HNMe2 adsorbed on bare α-MoO3(010), undissociated, 0.77 molecules/nm² by r2SCAN+rVV10 (remark: the gap nearly closes, so it's sensitive to the cell and method) -> deformation energy of the surface 0.03 eV, deformation energy of the adsorbate 0.08 eV, interaction energy of the deformed adsorbate and surface -0.56 eV, nonlocal dispersion term of the adsorption energy -0.20 eV
gaseous TaCl3(StBu), name: (tert-butanethiolato)trichlorotantalum by ωB97M-V//ωB97X-D3(BJ) (remark: not checked against measurements) -> adiabatic electron affinity 1.63 eV
the coincidence interface of NiAl(110) with N-terminated wurtzite AlN(000-1), matched at 8:11 surface cells, rotated by 12.4°, AlN strained by 3.7% and -2.7% by r2SCAN meta-GGA (remark: not checked against measurements; an idealized interface; the partner is strained, as a thick film wouldn't be; a lower structure may exist; its electronic or magnetic state is unsure) -> work of cleaving inside the NiAl, leaving its interfacial layer attached 3.42 J/m²
bare W(110), MoCl5 adsorbed on a full inhibitor layer of hexanethiol (bound by HexSH → C6H13S* + ½ H2; 6.1 per nm²), 1.48 nm² cell by transition-state theory on rev-vdW-DF2//r2SCAN+rVV10 (remark: not checked against measurements; each molecule is taken to wait as the bound ion; the adsorbed precursor is ionized, so this holds only at about one per cell; with estimated vibrations) -> Arrhenius activation energy of molecular desorption (400 °C) 0.96 eV, log10 of the rate constant of molecular desorption in s⁻¹ (250 °C) 7.6, log10 of the rate constant of molecular desorption in s⁻¹ (400 °C) 9.7, log10 of the rate constant of molecular desorption in s⁻¹ (550 °C) 11.0
CdPd3O4 in Pm-3n, #223, r2SCAN lattice parameters and atomic positions by PBEsol + Boltzmann transport with a constant mean free path (remark: not checked against measurements; it has a gap, or nearly one, in some functional, so may be no metal) -> transverse orbital magnetoresistance Δρ/ρ (averaged over three axes, with field times mean free path at 100 T nm) 4.1 %, transverse orbital magnetoresistance Δρ/ρ (averaged over three axes, with field times mean free path at 1000 T nm) 140 %, longitudinal orbital magnetoresistance Δρ/ρ (averaged over three axes, with field times mean free path at 100 T nm) 1.5 %, longitudinal orbital magnetoresistance Δρ/ρ (averaged over three axes, with field times mean free path at 1000 T nm) 24 %
H-covered Si(001)-2×1, with one Sb atom just under the site, reaction H* + H* → H2(g) (recombinative desorption) at the two atoms of one dimer (Si-H and Si-H), 2.36 nm² cell by r2SCAN+rVV10 (remark: not checked against measurements) -> reaction energy (to the separated products) 1.23 eV, reaction energy (to the adsorbed products, before desorption) 1.21 eV, desorption energy of the gaseous product 0.02 eV
iridium (Ir) in Fm-3m, #225, decohesion between adjacent (311) planes, bulk interplanar distance at the cut d = 1.16 Å by r2SCAN meta-GGA -> density of broken bonds 57.2 per nm², longitudinal elastic stiffness along the plane's normal 689 GPa
OH-terminated α-cristobalite SiO2(101) bearing 4.9 single Si–OH groups per square nanometer, C atom (in C3H10NOSi; bonded to 3 H and N; one of 2 alike) of the adsorbed product of the step O-SiMe2(NMe2)* + H2O → O-SiMe(NMe2)(OH)* + CH4 (earlier: SiMe2(NMe2)2 binds at O-H and loses NMe2 as HNMe2), adsorbed at a surface density of 0.61 × 10¹⁴ per cm² by r2SCAN+rVV10 (remark: the product may have lower forms) -> shortest bond length C-H 1.09 Å, longest bond length C-H 1.10 Å, bond length C-N 1.47 Å, height above the adsorbate-free surface's top heavy atom 1.7 Å
amorphous indium-zinc oxide (5:1 In:Zn), In atom (bonded to 5 O at 1.99 to 2.28 Å), defect-free quenched configuration #1 by r2SCAN with semicore states (remark: such values missed their lab check, which had only other elements; a learned potential made the glass; the sign means little, as η is near 1) -> quadrupole coupling C_Q of ¹¹⁵In 317 MHz
amorphous Si3N4, surface groups: 4.3 NH2/nm² + 4.3 NH/nm², reaction OctSH → C8H17S* + H* (by S-H scission, opening one of the surface's Si-N bonds; OctSH = 1-octanethiol), 2.33 nm² slab cell, gas phase at 10 Pa by transition-state theory on HSE06-D3(BJ)//r2SCAN+rVV10 (remark: r2SCAN+rVV10 missed its lab check on sticking probabilities; its edge-sharing tetrahedra may be unusually reactive; one patch of a glass that a learned potential made; the slab has a lower form; with estimated vibrations) -> log10 of the rate constant of the reaction from the adsorbed state in s⁻¹ (250 °C) 1.8
gaseous RhCp(SMe2), name: (cyclopentadienyl)(dimethyl sulfide)rhodium by ωB97M-V//ωB97X-D3(BJ) (remark: a ground state's spin is unsure) -> ground-state spin multiplicity 3
ionization of [ZrCl(OH)3(H2O)2] in water to its conjugate base [ZrCl(OH)4(H2O)]⁻ and H⁺ by PBE0-D3(BJ)/SMD//B3LYP-D4 with 12 explicit outer waters (remark: the same calculation in ωB97M-V/SMD missed its lab check; the method's mean absolute error on like measurements is 2.2 log units; a species may have a lower form) -> pKa at 25 °C 5.3
brookite TiO2 with 2 Al for Ti and 1 O vacancy in 16 formula units, one quasi-random cell, stress-free by HSE06 on r2SCAN+rVV10 geometries (remark: the same calculation in r2SCAN+rVV10 missed its lab check; these methods wrongly put other TiO2 phases below rutile; the brookite cell's phonons weren't tested) -> energy relative to the rutile phase -35.9 meV per formula unit
the aqueous cleavage of the Si-N bond of Si(OH)3-N(SiH3)2 (a cluster model of silicon nitride) by water, 3 further explicit waters, in pure water, associative path by ωB97M-V/SMD//B3LYP-D4 (remark: this method missed its lab check; the change with temperature is unreliable; ωB97M-V's Si-N barriers are far below those from measured etch rates) -> Gibbs energy barrier at 80 °C (largest rise from the reactants or any minimum reached first) 113.5 kJ/mol, log10 of the Eyring rate per bond in s⁻¹ (80 °C, in pure water) -3.9, Gibbs energy barrier at 160 °C (largest rise from the reactants or any minimum reached first) 130.2 kJ/mol, log10 of the Eyring rate per bond in s⁻¹ (160 °C, in pure water) -2.7
SiClOCH(CH2N(CH3)2)(CH3) adsorbed on Ni/Si-terminated NiSi(010) (axes b < a < c) by r2SCAN+rVV10//rev-vdW-DF2 (remark: the same calculation in rev-vdW-DF2 missed its lab check; some starts fell apart, so it may be short-lived) -> formation energy (against CH4(g), NH3(g), H2O(g), SiH4(g), HCl(g) and H2(g)) 1.09 eV
dissociation of adsorbed CH2C(CH2)CH2O into adsorbed CH2C(CH)CH2O and H on Ru(10-15) by rev-vdW-DF2 -> C-H distance in the transition state (breaking bond) 1.60 Å, magnitude of the transition state's imaginary frequency (rigid slab) 842 cm-1, net Bader charge on the adsorbate in the transition state -1.07 e, zero-point correction to the forward barrier -0.22 eV
Sn adatom on bare TiN(100) by r2SCAN+rVV10 (remark: this method missed its lab check on metal adatoms; the program warned about an electronic state) -> adsorption energy from the free atom (negative if bound) -3.006 eV
gas-phase ion-pair formation e⁻ + AlMeBr → AlMe⁺ + Br⁻ + e⁻ by B2GP-PLYP-D3(BJ)//ωB97X-D3(BJ) (remark: not checked against measurements) -> thermochemical threshold energy at 0 K 7.40 eV
substitutional Gd_Hf defect at the (100) 180° domain wall of Pca2_1 HfO2, with the tetragonal pattern reversed and the polar layers in register, charge -1, defect at (0, 0, 0) of the non-polar parent's cell, one defect per 51 Å² of wall, wall moving with oxygen crossing the cation plane by r2SCAN on r2SCAN+rVV10 geometries (remark: not checked against measurements) -> barrier for the same area of wall without the defect 0.090 eV
gas-phase reaction P(OtBu)3 + NH3 → P(NH2)(OtBu)2 + tBuOH by ωB97M-V//PBE0-D3(BJ) (remark: not checked against measurements; the barrier from the reactants' complex may be much higher) -> activation enthalpy at 298 K (one step, from separated reactants) 153.1 kJ/mol, Gibbs energy of activation at 298 K and 1 bar (one step, from separated reactants) 202 kJ/mol, Gibbs energy of activation at 500 K and 1 bar (one step, from separated reactants) 235 kJ/mol, Gibbs energy of activation at 700 K and 1 bar (one step, from separated reactants) 268 kJ/mol
the V adatom on Si-terminated C40 VSi2(10-10), top atoms shifted to the lowest form found in the cut's own cell by RPBE (remark: not checked against measurements; its lowest form is Si vacancy plus Si adatom plus V adatom; uses lower magnetic states in which it wasn't relaxed; this form of the face wouldn't be stable in equilibrium) -> effective formation energy (against the bulk, stoichiometric crystal at 300 °C) 0.89 eV
nickel disilicide (NiSi2) in Fm-3m, #225, point defect Ni_Si by PBEsol + defect scattering theory (remark: not checked against measurements; the real crystal may never be dilute in its defects) -> residual resistivity in the dilute limit 12.0 μΩ cm per at.%
Al adatom at a close-packed step edge on Al(100) by RPBE (remark: the same calculation in r2SCAN+rVV10 missed its lab check on metal adatoms) -> adsorption energy at the step's foot, from the free atom (negative if bound) -2.924 eV
Chevrel-phase YMo6Se8, r2SCAN lattice parameters and atomic positions by r2SCAN + spin-orbit coupling + Boltzmann transport with a constant mean free path (remark: not checked against measurements) -> transverse orbital magnetoresistance Δρ/ρ (averaged over three axes, with field times mean free path at 100 T nm) 1.1 %, transverse orbital magnetoresistance Δρ/ρ (averaged over three axes, with field times mean free path at 1000 T nm) 38 %, longitudinal orbital magnetoresistance Δρ/ρ (averaged over three axes, with field times mean free path at 100 T nm) 0.68 %, longitudinal orbital magnetoresistance Δρ/ρ (averaged over three axes, with field times mean free path at 1000 T nm) 26 %